crystal, space group, system, functional, remark, result, measured
ZrWS₄, P6̄m2, -, GFN1-xTB (tight binding), doubtful: it relaxed to a cell whose proportions differ from the given one's by over 8%, average volume per atom 19.0 Å3/atom, -
ordered SnS₀.₂₅Se₁.₇₅, P3m1, -, LDA, doubtful, N(E) within ~0.4 eV of EF 0.406 states/eV per atom, -
MgSnZn2O4, P-42m, -, MACE-MPA-0+D3(BJ) (machine-learned potential), -, average volume per atom 13.7 Å3/atom, -
Cu₃In₂AlO₆, C2/m, under biaxial strain of +2% in the (001) plane, SevenNet-0 (machine-learned potential), -, ΔE vs. the undeformed cell 6.999 meV per atom; mean biaxial stress (tension positive) 4.386 GPa, -
Ru₃Co₂Ni, P3̄m1, cell parameters taken from Fe₃Co₂Ni, PBEsol, -, N(E) within ~0.2 eV of EF 1.297 states/eV per atom; spin polarization around the Fermi energy -34.10 %; maximum local spin moment 1.191 Bohr magnetons, -
Al₂S₃, R3̄c, "(0001) plane strained biaxially by +3%, remaining dimensions unchanged", HSE06@PBE, -, calculated smallest direct gap 3.416 eV, unstrained Al2S3 (P61): band gap = 4.1 eV
NiCu, P6̄m2, "(0001) plane strained biaxially by -3%, remaining dimensions unchanged", LDA, doubtful, calculated band gap 0.00 eV, -
ordered W₀.₅Mo₀.₅Se₂, -, "atomically thin sheet, biaxially strained in plane by +4%", Stillinger-Weber (force field), without LO-TO splitting, highest phonon wavenumber at q = 0 (without LO–TO splitting) 392 cm^-1, -